Q: What does r2SCAN+rVV10 with HSE06 band edges give for monolayer ZrS2 on RuO2(110) (remark: this method failed a lab check: a barrier's change between two contacts, against spectra)?
A: The Schottky barrier Φ_n is 0.541 eV and the Schottky barrier Φ_p is 1.44 eV.

Task: estimate the r2SCAN+rVV10 with HSE06 band edges result for V(110) on Zr-ended CaZrO3(010) (orthorhombic perovskite structure).
Answer: Schottky barrier Φ_n 1.67 eV

Task: estimate the r2SCAN+rVV10 with HSE06 band edges result for a Pm-3m TiIr3(110)/Ia-3 Y2O3(110) stack (remark: this method failed a lab check: a barrier's change between two metals on one substrate).
Answer: Schottky barrier Φ_n 2.13 eV and Schottky barrier Φ_p 3.55 eV

Q: What does r2SCAN+rVV10 with HSE06 band edges give for a Fm-3m Cu(111)/P-3m1 MgBr2(0001) stack (remark: this method failed a lab check: a barrier's change between two metals on one substrate)?
A: The Schottky barrier Φ_n is 1.69 eV and the Schottky barrier Φ_p is 3.76 eV.